Calculations on RbBrCl2 (space group R-3m, no. 166) (+1% biaxial strain in the (0001) plane) with RS-DDH yield a calculated band gap of 5.05 eV.